Computed values

At the DFT (r2SCAN) level, KInBiH [P3m1, No. 156] shows a hole conductivity effective mass (directional harmonic mean) of 0.093 mₑ.
At the rVV10 level, r-BN (pressure: 1.5 GPa) (remark: doubtful) shows a hole conductivity effective mass (directional harmonic mean) of 0.927 mₑ.
At the DFT (r2SCAN) level, Na₂InBiI₆ [R3, No. 146] ((0001) in-plane biaxial strain of +1%, no out-of-plane cell relaxation) shows a hole conductivity effective mass (directional harmonic mean) of 0.480 mₑ.
According to hybrid DFT (HSE06), CsCdIrCl₆ [P312, No. 149] (remark: doubtful) has a hole conductivity effective mass (directional harmonic mean) of 2.748 mₑ.